First-principles data

Compound & Case & Method & Remark & Result \\
\hline
adsorbed SiH$_{3}$N(C(CH$_{3}$)(NCH$_{3}$))(CH$_{3}$) on the Co/Si-terminated (110) surface of CoSi$_{2}$ & - & rev-vdW-DF2 & some starts fell apart, so it may be short-lived & shortest N–Si bond length between adsorbate and surface 1.94 Å; shortest N–Co bond length between adsorbate and surface 2.23 Å; longest C-N bond length in the adsorbate 1.49 Å; length of the C–C bond in the adsorbed state 1.49 Å; d(N–Si) in the adsorbate 1.85 Å; longest Si-H bond length in the adsorbate 1.51 Å \\
SiH2(NHtBu)2 adsorbed on bare Si0.5Ge0.5(100), with buckled dimers (p(2×2)) & molecularly adsorbed at 0.41 per nm² & r2SCAN+rVV10 & one random arrangement of the alloy; at best metastable, as a reacted form is lower in r2SCAN+rVV10 & shortest bond from adsorbate N to surface Si 1.96 Å; maximum change in Si–N bond length upon adsorption 0.165 Å; maximum change in C–N bond length upon adsorption 0.080 Å; maximum change in Si–H bond length upon adsorption -0.018 Å \\